Simulation summary

According to r2SCAN+rVV10, Xe(111) on a Sb₂Te₃(0001) substrate has a work of separation of 0.174 J/m², a shortest distance across of 4.36 Å and an interface dipole of -0.138 eV.
At the r2SCAN+rVV10 with HSE06 band edges level, the In₂Si₂O₇(110)/MoO₃(100) interface shows a valence offset (film less substrate) of 1.04 eV and a conduction offset (film less substrate) of 2.62 eV.